Calculated properties

* cyclo[CH2CH2CH2CH2CH2CH2CHCH]_ads → cyclo[CH2CH2CH2CHCH2CH2CHCH]_ads + H_ads at the ruthenium (0001) surface: RPBE//rev-vdW-DF2 activation barrier from the adsorbed reactant 1.44 eV, energy of the transition state relative to the gas-phase reactant 1.13 eV
* the reaction Al(CH3)3Br* → Al(CH3)2Br* + CH3* on Al-terminated Al3Ti(110): r²SCAN+rVV10//rev-vdW-DF2 (remark: the same calculation in rev-vdW-DF2 missed its lab check; only an estimate, as no saddle converged; further bonds break past the saddle) activation barrier from the adsorbed reactant 0.38 eV
* splitting of chemisorbed or physisorbed CH3CH into CH3* + CH* on aluminum-terminated θ-CuAl2(001): RPBE//rev-vdW-DF2 activation barrier from the adsorbed reactant 1.66 eV
* CH3CH2C(O)CCHC* dissociation to CH3CHC(O)CCHC* + H* at the (110) surface of molybdenum: optB88-vdW//rev-vdW-DF2 (remark: the same calculation in rev-vdW-DF2 missed its lab check) activation barrier from the adsorbed reactant 0.72 eV
* the reaction SiHCl* → SiCl* + H* on Si-terminated MnP-type RhSi(011) (axes b < a < c): r²SCAN+rVV10//rev-vdW-DF2 (remark: the same calculation in rev-vdW-DF2 missed its lab check) activation barrier from the adsorbed reactant 0.53 eV
* surface decomposition of N(CH3)2* to CH3NCH2* + H* on the Si termination of tetragonal-phase MoSi2(112): optB88-vdW//rev-vdW-DF2 (remark: the same calculation in rev-vdW-DF2 missed its lab check) activation barrier from the adsorbed reactant 1.17 eV
* Hf(NH2)Cl3* → Hf(NH2)Cl2* + Cl* on Hf/N-terminated HfN(100): RPBE//rev-vdW-DF2 (remark: the program warned about an electronic state) activation barrier from the adsorbed reactant 1.12 eV
* surface reaction CHCCCH2CHCO_ads → CHCH2CCCH_ads + CO_ads over Rh(211): optB88-vdW//rev-vdW-DF2 (remark: the same calculation in rev-vdW-DF2 missed its lab check) activation barrier from the adsorbed reactant 0.45 eV
* Ta(CH3C(CH2)CH3)(CH3)3Cl(ad) → Ta(CH3)3Cl(ad) + CH3C(CH2)CH3(ad) on Al3Ta(110) (Al-terminated): RPBE//rev-vdW-DF2 activation barrier from the adsorbed reactant 0.21 eV
* H–O bond cleavage in adsorbed OH, leaving H* and O*, on tetragonal WSi2(112) with Si termination: rev-vdW-DF2 (remark: this method missed its lab check; the surface itself rearranges) activation barrier from the adsorbed reactant 1.43 eV
* reaction Mo((CH3)3CNH)(NH)* → Mo((CH3)3CNH)N* + H* on Mo/N-terminated β-Mo2N(001): rev-vdW-DF2 (remark: this method missed its lab check) activation barrier from the adsorbed reactant 1.22 eV
* CoH* → Co* + H* on Co(0001): rev-vdW-DF2 (remark: this method missed its lab check; the saddle is mainly another motion than the bond's breaking) activation barrier from the adsorbed reactant 0.05 eV
* dissociation of Al(N(CH3)2)I2* into Al(N(CH3)2)I* and I* on Al-terminated γ-TiAl(110): r²SCAN+rVV10//rev-vdW-DF2 (remark: the same calculation in rev-vdW-DF2 missed its lab check; the slab's lower magnetic state isn't used) activation barrier from the adsorbed reactant 0.07 eV, energy of the transition state relative to the gas-phase reactant -2.69 eV
* Al(C2H5)F2* → Al(C2H5)F* + F* on Al/Co-terminated CoAl(110): optB88-vdW//rev-vdW-DF2 (remark: the same calculation in rev-vdW-DF2 missed its lab check) activation barrier from the adsorbed reactant 0.62 eV, energy of the transition state relative to the gas-phase reactant -1.23 eV
* bond scission in adsorbed CH2OH yielding HCHO* + H* on the Si/Ti-terminated (131) plane of the C54 polymorph of TiSi2 (Miller indices for a < b < c): rev-vdW-DF2 (remark: this method missed its lab check) activation barrier from the adsorbed reactant 0.49 eV
* the reaction SiH3SiH2* → SiH3* + SiH2* on Co/Si-terminated CoSi(100) precovered with 12.8 Si per nm², 1.17 nm² cell: optB88-vdW//rev-vdW-DF2 (remark: the same calculation in rev-vdW-DF2 missed its lab check on clean surfaces' barriers) activation barrier from the adsorbed reactant 1.07 eV, reverse activation barrier from the separately adsorbed products 1.27 eV, energy of the transition state less that on the clean surface, both relative to the gas 2.20 eV
* the reaction CH3CHCHN(CH3)CH3* → N(CH3)2* + CH3CHCH* on Ni/Si-terminated NiSi(111): optB88-vdW//rev-vdW-DF2 (remark: the same calculation in rev-vdW-DF2 missed its lab check) activation barrier from the adsorbed reactant 0.82 eV, energy of the transition state relative to the gas-phase reactant -1.23 eV
* CH3* dissociation to CH2* + H* at the (111) surface of platinum: r²SCAN+rVV10//rev-vdW-DF2 (remark: the same calculation in rev-vdW-DF2 missed its lab check) activation barrier from the adsorbed reactant 0.63 eV
* the reaction NH* → H* + N* on Ir(111): rev-vdW-DF2 (remark: this method missed its lab check) activation barrier from the adsorbed reactant 1.19 eV
* reaction Ru(dmbd)(CO)3* → Ru(dmbd)(CO)2* + CO* on Al-terminated RuAl(100), dmbd: 2,3-dimethylbutadiene: r²SCAN+rVV10//rev-vdW-DF2 (remark: the same calculation in rev-vdW-DF2 missed its lab check) activation barrier from the adsorbed reactant 0.74 eV, energy of the transition state relative to the gas-phase reactant -0.50 eV
* reaction Ni(acac)2* → Ni(acac)* + acac* on Al/Ni-terminated NiAl(110) precovered with 12.2 Al per nm², 1.64 nm² cell, acac: acetylacetonate: optB88-vdW//rev-vdW-DF2 (remark: the same calculation in rev-vdW-DF2 missed its lab check on clean surfaces' barriers; an adsorbed state may be short-lived; the barrier may be far too high, as the path may not begin at the reactant's lowest pose; the saddle has no imaginary mode on a rigid slab; the saddle is mainly another motion than the bond's breaking) activation barrier from the adsorbed reactant 0.45 eV
* loss of a C atom from CH2C* to the Si-terminated CoSi2(111) surface, leaving CH2* + C*: rev-vdW-DF2 (remark: this method missed its lab check; the surface itself rearranges) activation barrier from the adsorbed reactant 1.41 eV
* surface step Ir(CO)(ads) → Ir(ads) + CO(ads) on IrAl(110) with mixed Al/Ir termination: r²SCAN+rVV10//rev-vdW-DF2 (remark: the same calculation in rev-vdW-DF2 missed its lab check) activation barrier from the adsorbed reactant 0.62 eV
* SiH2N(CH3)2(ads) → N(CH3)2(ads) + SiH2(ads) on IrSi(011) with Si termination, axes b < a < c: rev-vdW-DF2 (remark: this method missed its lab check) activation barrier from the adsorbed reactant 0.54 eV